Simulation summary

CaAu6Zn6 (space group C2/m, #12) by r²SCAN → lattice constant a 10.35 Å, lattice constant b 9.301 Å, lattice constant c 5.184 Å
NiAs-type MgTe (space group P63/mmc, #194) by HSE → lattice constant a 4.197 Å, lattice constant c 6.838 Å
mullite-type Bi2Al4O9, chromium substitutional on bismuth (Cr_Bi), 1 in 4 by HSE → lattice constant a 7.730 Å, lattice constant b 8.000 Å, lattice constant c 5.715 Å, mean distance from the doped site to its 4 nearest neighbours 1.911 Å, change in volume per atom -1.304 %
Sr2RuNbO6 (space group Fm-3m), Pd substituting for Ru, 1 in 4 by r²SCAN → lattice constant a 7.985 Å, mean distance from the doped site to its 6 nearest neighbours 2.029 Å, change in volume per atom 0.716 %
CsYZnTe3 (space group Cmcm), Ni substituting for Zn, 1 in 6 by r²SCAN → lattice constant a 4.403 Å, lattice constant b 17.06 Å, lattice constant c 11.74 Å, mean distance from the doped site to its 4 nearest neighbours 2.629 Å, change in volume per atom -0.538 %
MgScIrPt (space group P4mm) by r²SCAN → lattice constant a 3.229 Å, lattice constant c 6.159 Å
Nb14MoRh (space group P4/mmm, #123), tantalum substitutional on niobium (Ta_Nb) (site 1 of 5), 1 in 28 by r²SCAN → lattice constant a 6.528 Å, lattice constant c 6.557 Å, mean distance from the doped site to its 8 nearest neighbours 2.847 Å, change in volume per atom -0.003 %
La2GaAl7 (space group P4mm) by GGA-PBEsol → lattice constant a 4.267 Å, lattice constant c 11.25 Å
CsPbInCl6 (space group P312, #149), aluminum substitutional on lead (Al_Pb), 1 in 6 by GGA-PBEsol → lattice constant a 7.003 Å, lattice constant c 7.419 Å, mean distance from the doped site to its 6 nearest neighbours 2.332 Å, change in volume per atom -3.191 %
WAl5 (space group P6322, #182), tin substitutional on tungsten (Sn_W), 1 in 8 by r²SCAN → lattice constant a 4.888 Å, lattice constant c 8.954 Å, mean distance from the doped site to its 12 nearest neighbours 2.906 Å, change in volume per atom 2.178 %
MgSnO2 (space group Aem2, #39) by rVV10 → lattice constant a 10.20 Å, lattice constant b 4.497 Å, lattice constant c 5.039 Å
LiAc2FeO6 (space group Fm-3m) by r²SCAN (remark: not the ground state) → lattice constant a 7.783 Å